Computed values

[DFT (r2SCAN)] magnesium aluminate (MgAl2O4) in Cmcm, point defect As_O (next to 4 Al), 1 out of 40: substitution energy = 11.12 eV
[GAM] Hf2Pt2AlSb in Fdd2: calculated largest eigenvalue gap in the neighborhood of the Fermi level = 0.901 eV, calculated ε(lowest unoccupied) − ε(highest occupied) = 0.901 eV
[hybrid DFT (HSE06)] Ge3Te4 (001) in C2/m, d_slab = 12.4 Å: E_vac − E_F = 5.02 eV
[hybrid DFT (HSE06)] Ga8PGeAs5Sb in P1, mid pair: calculated largest eigenvalue gap in the neighborhood of the Fermi level = 0.837 eV, calculated ε(lowest unoccupied) − ε(highest occupied) = 0.000 eV
[BEEF-vdW] MAX-phase Ti2GaN: electronic density of states near the Fermi level (within about 0.4 eV) = 0.448 states/eV per atom
[BLYP] barium molybdate (BaMoO4) in P21/m, (100) surface plane, d_slab = 13.8 Å (remark: doubtful: it includes the strain energy of another functional's geometry): surface energy per unit area = 0.35 J/m2
[DFT (r2SCAN)] Nb3WAl2C2 in P3m1, point defect Si_C (next to 6 Nb), 1 out of 8: substitution energy = 3.66 eV
[Stillinger-Weber (force field)] ordered Zn0.2Cd0.8Se0.8S0.2 in I-4: shear modulus (VRH average) = 32.85 GPa, Young's modulus E in the Hill approximation = 82.78 GPa, elastic tensor component C11 = 97.61 GPa, elastic tensor component C12 = 36.14 GPa, elastic tensor component C13 = 39.22 GPa, elastic tensor component C33 = 93.05 GPa